Simulation summary

Mg4InGaP2N8 (space group Pm) / MACE-MPA-0 (machine-learned potential) / V/N 11.7 Å³ per atom
B2 RhAl (space group Pm-3m), -3% biaxial strain in the (110) plane / r2SCAN meta-GGA / V/N 12.7 Å³ per atom
Co2Sn3 (space group No. 164) / HISS / V/N 16.8 Å³ per atom
HgCd4Se2Te3 (space group No. 160) / HISS / V/N 32.2 Å³ per atom
Ga2Te3 (space group R-3m) / rVV10 / V/N 28.1 Å³ per atom
BaAuSiGe2 (space group No. 107) / HSEsol+SOC / V/N 21.0 Å³ per atom
Na2HgCl4 (space group No. 65) / r2SCAN meta-GGA / V/N 25.3 Å³ per atom
Na2Mg2AsSb (space group P4mm) / DFT-LDA / V/N 24.0 Å³ per atom